Computed values

r²SCAN+rVV10 run on Li₂CeAs₂ (lithium cerium arsenide) in P3̄m1, no. 164 finished: density ρ = 4.74 g/cm^3, ΔE vs. competing phases = 14 meV/atom, energy of cohesion = 3.87 eV per atom
r²SCAN run on BaIr₂Ge₂ (barium iridium germanide) in I4/mmm, no. 139 finished: density ρ = 10.38 g/cm^3, ΔE vs. competing phases = -103 meV/atom, energy of cohesion = 5.50 eV per atom, DOS at EF = 0.20 per eV per atom
r²SCAN run on Al₄Si₂C₅ in R3̄m, no. 166 finished: density ρ = 3.07 g/cm^3, ΔE vs. competing phases = 72 meV/atom, energy of cohesion = 5.79 eV per atom
r²SCAN+rVV10 run on Rh₃TlB₂ (rhodium thallium boride) in P6̄m2, no. 187 finished: density ρ = 11.36 g/cm^3, ΔE vs. competing phases = -13 meV/atom, energy of cohesion = 5.72 eV per atom, DOS at EF = 0.34 per eV per atom
r²SCAN run on BaMgGa₂C₆ (barium magnesium gallium carbide) in P6mm, no. 183 finished: density ρ = 4.29 g/cm^3, ΔE vs. competing phases = 51 meV/atom, energy of cohesion = 5.65 eV per atom, DOS at EF = 0.22 per eV per atom
r²SCAN run on Ca₃BN₃ in P6₃/m, no. 176 finished: density ρ = 2.92 g/cm^3, ΔE vs. competing phases = 78 meV/atom, energy of cohesion = 5.02 eV per atom
r²SCAN+rVV10 run on CsBaBr₃ (cesium barium bromide) in R3c, no. 161 finished: density ρ = 3.73 g/cm^3, ΔE vs. competing phases = 85 meV/atom, energy of cohesion = 3.77 eV per atom [experiment: CsBaBr3 (phase not stated): density = 3.8 g/cm³ (single crystal, Eu-doped)]
GGA-PBE run on LiB (lithium boride) in P6₃/mmc, no. 194 finished: density ρ = 1.36 g/cm^3, ΔE vs. competing phases = -11 meV/atom, energy of cohesion = 4.10 eV per atom, DOS at EF = 0.18 per eV per atom
r²SCAN+rVV10 run on ScAlO₃ (scandium aluminum oxide) in R3̄, no. 148 finished: density ρ = 4.00 g/cm^3, ΔE vs. competing phases = 68 meV/atom, energy of cohesion = 6.87 eV per atom [experiment: ScAlO3 (perovskite, Pnma): density = 4.28 g/cm³]
r²SCAN+rVV10 run on KAgCl₃ (potassium silver chloride) in R3̄c, no. 167 finished: density ρ = 3.36 g/cm^3, ΔE vs. competing phases = -24 meV/atom, energy of cohesion = 2.93 eV per atom, DOS at EF = 0.25 per eV per atom
r²SCAN run on LiBa₂P (lithium barium phosphide) in P6₃/mmc, no. 194 finished: density ρ = 3.50 g/cm^3, ΔE vs. competing phases = 48 meV/atom, energy of cohesion = 3.04 eV per atom, DOS at EF = 0.43 per eV per atom
r²SCAN run on Ca₂Ag₃TaO₆ (calcium silver tantalum oxide) in C2/m, no. 12 finished: density ρ = 6.16 g/cm^3, ΔE vs. competing phases = -4 meV/atom, energy of cohesion = 5.30 eV per atom
r²SCAN+rVV10 run on Tl₂Cu₂SiS₄ in C2/c, no. 15 finished: density ρ = 5.45 g/cm^3, ΔE vs. competing phases = 68 meV/atom, energy of cohesion = 3.83 eV per atom
r²SCAN+U+rVV10 run on FeMoO₄Cl in P4/nmm, no. 129 finished: density ρ = 3.69 g/cm^3, ΔE vs. competing phases = 10 meV/atom
r²SCAN+rVV10 run on RbSrBr3 in Pnma finished: density ρ = 3.66 g/cm^3, ΔE vs. competing phases = 27 meV/atom, energy of cohesion = 3.69 eV per atom
r²SCAN+rVV10 run on ScAlCS in P6₃mc, no. 186 finished: density ρ = 3.25 g/cm^3, ΔE vs. competing phases = 115 meV/atom, energy of cohesion = 5.80 eV per atom
r²SCAN+rVV10 run on TlSnCl₃ (thallium tin chloride) in Pnma, no. 62 finished: density ρ = 5.09 g/cm^3, ΔE vs. competing phases = 7 meV/atom, energy of cohesion = 3.18 eV per atom
r²SCAN+rVV10 run on CsCl-type ZrRu finished: density ρ = 9.30 g/cm^3, ΔE vs. competing phases = -330 meV/atom, energy of cohesion = 7.05 eV per atom, DOS at EF = 0.23 per eV per atom
r²SCAN run on Ba-Pd-Al compound BaPdAl in P6₃/mmc, no. 194 finished: density ρ = 5.33 g/cm^3, energy of cohesion = 3.78 eV per atom, DOS at EF = 0.727 per eV per atom
GGA-PBE run on LiPt2Sn in Fm-3m finished: density ρ = 13.34 g/cm^3, ΔE vs. competing phases = 13 meV/atom, energy of cohesion = 4.54 eV per atom, DOS at EF = 0.44 per eV per atom
r²SCAN run on ScGa₅(BO₃)₆ in C2, no. 5 finished: density ρ = 4.69 g/cm^3, ΔE vs. competing phases = 7 meV/atom, energy of cohesion = 6.04 eV per atom
r²SCAN run on BaMo₂As₂ (barium molybdenum arsenide) in P3̄m1, no. 164 finished: density ρ = 6.80 g/cm^3, energy of cohesion = 4.25 eV per atom, DOS at EF = 0.86 per eV per atom
r²SCAN run on MgNb4Sn2Si in I4/mcm finished: density ρ = 7.54 g/cm^3, ΔE vs. competing phases = 67 meV/atom, energy of cohesion = 5.16 eV per atom, DOS at EF = 0.56 per eV per atom
vdW-DF3-opt2 run on tetragonal BiOI in P4/nmm finished: density ρ = 7.93 g/cm^3, ΔE vs. competing phases = -57 meV/atom [experiment: density = 7.92 g/cm³]